Computed values

crystal; space group; method; resistivity times mean free path along worst axis [×10⁻¹⁶ Ω m²]
Ni4Ti2HfAs4; Pm, no. 6; r2SCAN; 102